Computed values

| compound | symmetry | case | theory | remark | result |
|---|---|---|---|---|---|
| TiRu3O8 | No. 148 | V(O)^{0} (next to 3 Ru), supercell size: 24 atoms | PBEsol | - | N(E) within ~0.4 eV of EF 0.732 states/eV per atom |
| Fe6AsP2 | No. 174 | - | revPBE | - | N(E) within ~0.4 eV of EF 0.944 states/eV per atom; electron spin polarization in an energy window around EF -65.92 %; highest spin moment of any atom 2.182 Bohr magnetons |
| WNbO4 | Cmmm | N substituting for O (next to 1 Nb and 2 W), 12.5% N | PBEsol | doubtful: the cells may differ in a second way, such as a distortion that only some of them made, so their differences needn't come from the stated change | N(E) within ~0.4 eV of EF 0.393 states/eV per atom |
| L12 LaTl3 | No. 221 | - | r2SCAN | doubtful | N(E) within ~0.4 eV of EF 0.401 states/eV per atom |
| HfMoN2 | No. 187 | Zr(Hf), Zr doping level: 25% | r2SCAN | doubtful: differences from other cells or methods may come from unequal k-meshes, smearings or other settings | N(E) within ~0.4 eV of EF 0.503 states/eV per atom |
| Pa | Fm-3m | - | r2SCAN | - | N(E) within ~0.4 eV of EF 1.702 states/eV per atom |
| RuNbO4 | No. 65 | - | WC | - | N(E) within ~0.4 eV of EF 0.653 states/eV per atom |
| hexagonal NbB2 | - | Ta(Nb), biaxial ε∥ = +1.2% on (0001), doping level 1/8 | rev-vdW-DF2 | - | N(E) within ~0.4 eV of EF 0.316 states/eV per atom |
| tetragonal WSi2 | - | V(Si)^{0}, supercell size: 27 atoms | PBE | - | N(E) within ~0.4 eV of EF 0.322 states/eV per atom |
| Hf3MoN4 | No. 31 | - | LDA | - | N(E) within ~0.4 eV of EF 0.385 states/eV per atom |
| TaMoSe4 | - | sheet | r2SCAN | doubtful | N(E) within ~0.4 eV of EF 0.457 states/eV per atom |
| Ni6AlSi | No. 123 | - | PW91 | doubtful | N(E) within ~0.4 eV of EF 0.698 states/eV per atom |
| TiIrO4 | No. 65 | Ir(Ti)^{0}, supercell size: 24 atoms | PBEsol | - | N(E) within ~0.4 eV of EF 0.374 states/eV per atom |
| MgIr2Si | No. 225 | - | PBEsol | - | N(E) within ~0.4 eV of EF 0.442 states/eV per atom |
| HfTe2 | No. 164 | +1.2% biaxial strain in the (0001) plane | LDA | - | N(E) within ~0.4 eV of EF 0.283 states/eV per atom |
| GeSiCSn | No. 6 | B(C) (next to 3 Si and 1 Sn), B doping level: 16.7% | revTPSS | - | N(E) within ~0.4 eV of EF 0.096 states/eV per atom |
| Ge2SiC | No. 8 | V(C)^{0} (site 1 of 2), supercell size: 32 atoms | GFN1-xTB (tight binding) | - | N(E) within ~0.4 eV of EF 0.261 states/eV per atom |
| SiC | C2 | neutral Si-on-C antisite (site 3 of 3), 30-atom cell | PBEsol+D3(BJ) | - | N(E) within ~0.4 eV of EF 0.164 states/eV per atom |
| CoPtNi | No. 156 | Ni(Co)^{0}, supercell size: 27 atoms | PBE | - | N(E) within ~0.4 eV of EF 1.222 states/eV per atom; electron spin polarization in an energy window around EF -66.49 %; total spin magnetic moment of the cell 23.86 Bohr magnetons; highest spin moment of any atom 1.904 Bohr magnetons |
| Mg2Pb | Fm-3m | - | BLYP | doubtful | N(E) within ~0.4 eV of EF 0.112 states/eV per atom |
| LaCuSb2 | No. 129 | Cu(Sb)^{0} (4-fold site), supercell size: 32 atoms | r2SCAN | - | N(E) within ~0.4 eV of EF 0.290 states/eV per atom |
| (10-10)-oriented hcp Zn surface | - | 6.9 Å thick | PBEsol | - | N(E) within ~0.4 eV of EF 0.290 states/eV per atom |
| ordered W0.5Mo0.5Al5 | No. 149 | Ga(Al) (site 5 of 5), 1/30 substitution | PBEsol | - | N(E) within ~0.4 eV of EF 0.198 states/eV per atom |
| In2NAs | No. 156 | Cd(In) (4-fold site), Cd doping level: 12.5% | PBE | - | N(E) within ~0.4 eV of EF 0.214 states/eV per atom |